Calculated properties

wurtzite ZnO (space group P63mc), Na on Zn's site next to S on O's site, charge 0, spin 1/2, about C3v symmetry, nucleus: Na with 4 O at 2.13 to 2.54 Å and 1 S at 2.60 Å, part of the defect, 2.6 Å from the atom with the most spin; HSE06 (remark: this charge is never the stable one; the isotropic part lacks core polarization); principal component of the sodium-23 hyperfine interaction closest to zero -0.37 MHz; principal ²³Na hyperfine coupling constant (intermediate in magnitude) -14.7 MHz; ²³Na A-tensor eigenvalue with the largest absolute value -14.7 MHz